Calculated properties

CaPd4O8 (R-3m), +3% biaxial strain in the (0001) plane / DFT (r2SCAN) (remark: doubtful: the average over energy may be far from the value at the Fermi level itself, and can even change the other way) / electronic DOS in a window of about ±0.4 eV centered on the Fermi energy 0.705 states/eV per atom
Sr4Ir4Ga2SiGe (I4mm), +2.4% uniaxial strain along [100], other dimensions held / DFT (PBEsol) / electronic DOS in a window of about ±0.4 eV centered on the Fermi energy 0.479 states/eV per atom / energy difference ΔE with respect to the unstrained lattice 6.401 meV per atom / uniaxial stress σ (positive in tension) 3.751 GPa